First-principles data

[DFT-PBEsol] trigonal CsRbTeSe in P3m1 (remark: doubtful): average ε∞ = 4.173, directionally averaged long-wavelength refractive index = 2.043